{"formula": "Hf2SnS6", "sg": "P-3m1", "case": "at 1.5 GPa", "xc": "rVV10", "remark": "without LO-TO splitting", "top zone-centre optical mode [cm⁻¹]": 346}
{"formula": "CaSr2Br6", "sg": "R-3m", "xc": "r2SCAN+rVV10", "remark": "doubtful", "me* [m_0]": 0.35}